According to HSE, gallium vacancy in the vicinity of the interface between a pseudomorphic Al0.5Ga0.5N layer and GaN(0001) (d = 6.0 Å into Al0.5Ga0.5N from interface 2, (000-1) N-face of GaN abutting Al0.5Ga0.5N, NN: 4 N) (remark: one site in one model; this method missed its lab check) has a vertical level above valence band of GaN (charge 0 to -1) of 1.84 eV, a relaxation energy after the vertical transition (charge 0 to -1) of 0.66 eV, a vertical level above valence band of GaN (charge -1 to 0) of 0.60 eV, a relaxation energy after the vertical transition (charge -1 to 0) of 0.58 eV and a mass-weighted displacement ΔQ between the charge states (0/-1) of 1.8 amu^½ Å. According to HSE, an N DB with three Ga back bonds near the SiO2/(1-100) GaN interface (z = 1.0 Å into GaN, with z = 0 at interface 1) (remark: one site in one model; this method failed its lab check on Si and SiC) has a vertical level above valence band of GaN (charge 0 to -1) of 2.21 eV, a relaxation energy after the vertical transition (charge 0 to -1) of 0.79 eV, a vertical level above valence band of GaN (charge -1 to 0) of 0.66 eV, a relaxation energy after the vertical transition (charge -1 to 0) of 0.75 eV and a mass-weighted displacement ΔQ between the charge states (0/-1) of 2.1 amu^½ Å. According to HSE, a Ga vacancy near the interface of Al2O3 on GaN(0001) (3.4 Å into the GaN from interface 1, the Ga face, (0001), of GaN against Al2O3, at a site bonded to 4 N) (remark: one site in one model; the defect moves or rebonds away from this site; includes a wider rearrangement of the stack; not converged with the cell's size; this method missed its lab check) has a vertical level above valence band of GaN (charge +3 to +2) of 2.20 eV, a relaxation energy after the vertical transition (charge +3 to +2) of 0.84 eV, a vertical level above valence band of GaN (charge +2 to +3) of 0.50 eV, a relaxation energy after the vertical transition (charge +2 to +3) of 0.86 eV and a mass-weighted displacement ΔQ between the charge states (+3/+2) of 1.8 amu^½ Å. According to HSE, a Ga dangling bond (backed by three N) near the interface of Si3N4 on the polar faces of GaN (0.6 Å into the GaN from interface 1, the Ga face, (0001), of GaN against Si3N4) (remark: one site in one model; a metastable level; the defect moves or rebonds away from this site; this method failed its lab check on Si and SiC; includes rebonding) has a vertical level above valence band of GaN (charge 0 to -1) of 3.84 eV and a mass-weighted displacement ΔQ between the charge states (0/-1) of 6.2 amu^½ Å. According to HSE, an N vacancy near the interface of pseudomorphic Al0.25Ga0.75N on GaN(0001) (1.6 Å into the Al0.25Ga0.75N from interface 2, the N face, (000-1), of GaN against Al0.25Ga0.75N, at a site bonded to 1 Al + 3 Ga) (remark: one site in one model; this method missed its lab check) has a vertical level above valence band of GaN (charge 0 to +1) of 2.28 eV, a relaxation energy after the vertical transition (charge 0 to +1) of 0.84 eV and a mass-weighted displacement ΔQ between the charge states (+1/0) of 3.0 amu^½ Å.